Simulation summary

According to r²SCAN shifted to the HSE06 gap with spin–orbit coupling, Tl2PbSiTe4 [I-42m] has a calculated absorption onset relative to the band gap of 0.31 eV, a threshold energy for direct absorption of 10 per micrometer of 1.64 eV, a 589 nm absorption coefficient due to k-conserving transitions of 31 per μm and a photovoltaic efficiency limit of a 0.5 μm film from direct optical transitions of 14.7 %.

At the DFT-r2SCAN level, Rb3OsO4(OH)2 [P2_1/m] shows a ⟨V_Bader⟩(Rb) of 25.9 Å3, a ⟨V_Bader⟩(Os) of 9.9 Å3, a ⟨V_Bader⟩(O) of 16.5 Å3 and a ⟨V_Bader⟩(H) of 2.4 Å3.

At the DFT-r2SCAN level, La3Ir2Ga4 [C2/m] shows a CIE 1976 lightness of 75, a CIE a* of 6, a CIE b* of 4 and a CIELAB chroma C* of 7.

At the DFT-r2SCAN level, Zr2Zn16In [R3m] shows a Zr 4d electron count per atom (filled states) of 3.8, an occupied Zr 4d band centre relative to EF of -2.11 eV, a Zn 3d electron count per atom (filled states) of 10, an occupied Zn 3d band centre relative to EF of -8.16 eV, an In 5s electron count per atom (filled states) of 1.5 and an occupied In 5s band centre relative to EF of -6.70 eV.

According to DFT-r2SCAN, La3ZnIn2 [P-3m1] has a real part of the dielectric constant at a wavelength of 633 nm of -1.6 and an imaginary part of the dielectric function at 633 nm of 23.

According to r²SCAN+rVV10, K3PbIn3I8 [R-3m] has a ⟨V_Bader⟩(K) of 22.8 Å3, a ⟨V_Bader⟩(Pb) of 27.3 Å3, a ⟨V_Bader⟩(In) of 32.9 Å3 and a ⟨V_Bader⟩(I) of 55.3 Å3.

According to DFT-r2SCAN, Pt5Cu3 [P1] has a CIE 1976 lightness of 87, a CIE a* of 1, a CIE b* of 4 and a CIELAB chroma C* of 4.

According to DFT-r2SCAN, BaAuH2 [P21/c] has a mean net atomic charge of Ba from Bader analysis of 1.45 e, a mean net atomic charge of Au from Bader analysis of -0.46 e and a mean net atomic charge of H from Bader analysis of -0.50 e.